Simulation summary

4H-SiC, interstitial fluorine adjacent to vanadium substituting for silicon, 4H polytype, charge -2, spin 1, on the hexagonal site of Si, about Cs symmetry, nucleus: Si with 4 C at 1.82 to 1.90 Å, 3.11 Å from the atom with the most spin, mean of 2 alike / DD-PBE0 on HSE06 geometries (remark: the isotropic part lacks core polarization) / isotropic hyperfine constant a(²⁹Si) -12.7 MHz / ²⁹Si anisotropic hyperfine parameter b (with A∥ = a + 2b) -0.67 MHz
beta-Si3N4 (P63/m, #176), interstitial rhodium, charge +2, spin 1/2, about Ci symmetry, nucleus: Si with 4 N at 1.70 to 1.78 Å, 2.81 Å from the atom with the most spin, mean of 2 alike / HSE (remark: the isotropic part lacks core polarization) / isotropic hyperfine constant a(²⁹Si) -0.28 MHz / ²⁹Si anisotropic hyperfine parameter b (with A∥ = a + 2b) -0.72 MHz
hafnon (HfSiO4), titanium substituting for hafnium adjacent to phosphorus substituting for silicon, charge -3, spin 1, about C1 symmetry, nucleus: Si with 4 O at 1.60 to 1.63 Å, 3.49 Å from the atom with the most spin / r²SCAN on HSE06 geometries (remark: the isotropic part lacks core polarization) / isotropic hyperfine constant a(²⁹Si) -5.47 MHz / ²⁹Si anisotropic hyperfine parameter b (with A∥ = a + 2b) -0.37 MHz
α-quartz SiO2 (P3221), N on O's site next to interstitial Na, charge -1, spin 1/2, about C1 symmetry, nucleus: Si with 4 O at 1.66 to 1.76 Å, with the most spin / PBEsol on HSE06 geometries (remark: this charge is never the stable one; the isotropic part lacks core polarization) / isotropic hyperfine constant a(²⁹Si) -750 MHz / ²⁹Si anisotropic hyperfine parameter b (with A∥ = a + 2b) -32.1 MHz
diamond cubic Si (Fd-3m), Ga on Si's site next to Se on Si's site, charge 0, spin 1/2, about C3v symmetry, nucleus: Si with 4 Si at 2.36 Å, 5.83 Å from the atom with the most spin, mean of 6 alike / PBEsol on HSE06 geometries (remark: probably depends on the cell's size; the isotropic part lacks core polarization) / isotropic hyperfine constant a(²⁹Si) -19.7 MHz / ²⁹Si anisotropic hyperfine parameter b (with A∥ = a + 2b) -0.41 MHz
zinc-blende GaAs (F-43m, #216), vacancy on the gallium sublattice adjacent to silicon substituting for gallium, charge -1, spin 1/2, about C1 symmetry, nucleus: Si with 4 As at 2.35 to 2.41 Å, part of the defect, 4.67 Å from the atom with the most spin / HSE (remark: the isotropic part lacks core polarization) / isotropic hyperfine constant a(²⁹Si) 2.84 MHz / ²⁹Si anisotropic hyperfine parameter b (with A∥ = a + 2b) 0.16 MHz
zinc-blende Si0.5Ge0.5, interstitial oxygen adjacent to phosphorus substituting for germanium, an ordered alloy, charge 0, spin 1/2, about Cs symmetry, nucleus: Si with 1 P at 2.32 Å and 3 Ge at 2.37 to 2.41 Å, 2.32 Å from the atom with the most spin, mean of 2 alike / DD-PBE0 on HSE06 geometries (remark: this charge is never the stable one; probably depends on the cell's size; sensitive to the k-mesh; the isotropic part lacks core polarization) / isotropic hyperfine constant a(²⁹Si) -54.5 MHz / ²⁹Si anisotropic hyperfine parameter b (with A∥ = a + 2b) -5.09 MHz
sinoite (Si2N2O), manganese substituting for silicon, charge -2, spin 5/2, about C1 symmetry, nucleus: Si with 1 O at 1.64 Å and 3 N at 1.64 to 1.75 Å, 3.21 Å from the atom with the most spin / HSE (remark: the isotropic part lacks core polarization) / isotropic hyperfine constant a(²⁹Si) -3.36 MHz / ²⁹Si anisotropic hyperfine parameter b (with A∥ = a + 2b) -0.44 MHz
ZrSiO4 (I41/amd), La on Zr's site, charge +1, spin 1, about C1 symmetry, nucleus: Si with 4 O at 1.60 to 1.65 Å, 1.65 Å from the atom with the most spin / PBEsol on HSE06 geometries (remark: the defect's images may have set the spin's place; the isotropic part lacks core polarization) / isotropic hyperfine constant a(²⁹Si) 9.79 MHz / ²⁹Si anisotropic hyperfine parameter b (with A∥ = a + 2b) -0.39 MHz
alpha-quartz GeO2 (P3121), Al on Ge's site next to Si on Ge's site, charge +1, spin 1, about C1 symmetry, nucleus: Si with 4 O at 1.60 to 1.70 Å, part of the defect, 4.53 Å from the atom with the most spin / HSE (remark: the isotropic part lacks core polarization) / isotropic hyperfine constant a(²⁹Si) 14.3 MHz / ²⁹Si anisotropic hyperfine parameter b (with A∥ = a + 2b) -0.39 MHz
alpha-Al2O3 (R-3c), Si on Al's site next to Zr on Al's site, charge +1, spin 1/2, about C1 symmetry, nucleus: Si with 6 O at 1.69 to 1.91 Å, part of the defect, 3.31 Å from the atom with the most spin / DD-PBE0 on HSE06 geometries (remark: this charge is never the stable one; the isotropic part lacks core polarization) / isotropic hyperfine constant a(²⁹Si) -64.6 MHz / ²⁹Si anisotropic hyperfine parameter b (with A∥ = a + 2b) -1.78 MHz
ordered Hf0.5Zr0.5O2 (Pc, #7), oxygen self-interstitial adjacent to silicon substituting for hafnium, polar orthorhombic phase, Hf and Zr in alternate (001) planes, charge -1, spin 1/2, about C1 symmetry, nucleus: Si with 6 O at 1.74 to 2.01 Å, part of the defect, 1.75 Å from the atom with the most spin / r²SCAN on HSE06 geometries (remark: this charge is never the stable one; the isotropic part lacks core polarization) / isotropic hyperfine constant a(²⁹Si) 19.7 MHz / ²⁹Si anisotropic hyperfine parameter b (with A∥ = a + 2b) -0.83 MHz